Computed values

| formula | space group | case | functional | remark | principal ³¹P hyperfine value (smallest in size) [MHz] | principal ³¹P hyperfine value (middle in size) [MHz] | principal ³¹P hyperfine value (largest in size) [MHz] |
|---|---|---|---|---|---|---|---|
| α-Ge | - | substitutional phosphorus next to substitutional bismuth, at the measured lattice, charge +1, spin 1/2, about Cs symmetry, nucleus: P with 3 Ge at 2.37 to 2.38 Å and 1 Bi at 2.76 Å, part of the defect and with the most spin | DFT-HSE06 | this charge is never the stable one; the isotropic part lacks core polarization | 415 | 416 | 652 |
| zinc-blende GaP | F-43m | vacancy on the gallium sublattice next to a nitrogen-on-phosphorus substitution, charge -1, spin 1, about C3v symmetry, nucleus: P with 4 Ga at 2.36 to 2.39 Å, 3.93 Å from the atom with the most spin, mean of 6 alike | DFT-HSE06 | the isotropic part lacks core polarization | 6.93 | 7.27 | 30.4 |